First-principles data

Ta_3 on W(110)-(2×1)-O (0.5 ML, threefold hollow sites), lowest-energy configuration found, surface reaction allowed / r²SCAN+rVV10 (remark: it reacts with the surface, and a lower structure may well be missing) / shortest Ta-Ta distance within the cluster: 3.01 Å / shortest distance to a surface O atom: 1.87 Å / net Bader charge on the cluster: 4.83 e / net Hirshfeld spin moment on the cluster: 0.0 μB / adhesion energy against the free cluster frozen in this shape (positive if bound): 20.74 eV